First-principles data

With r2SCAN+rVV10, we obtain for the band of the Si-O stretch of OH bonded to Si (mixed with the motion of the slab's own bonds; 3 modes per cell) at the reacting site before the step Hf-O-H* + ZnEt2 → Hf-O-ZnEt* + C2H6 (earlier: HfCl4 binds at O-H and loses Cl as HCl, then H2O replaces the grafted group's Cl with OH, releasing HCl (three times)) on α-cristobalite SiO2(101) with 4.9 single silanols per nm² (1.6 nm² cell) (remark: such values missed their lab check in r2SCAN+rVV10) a harmonic vibrational frequency of the band's lowest mode of 934 1/cm and a highest harmonic frequency in the band of 961 1/cm.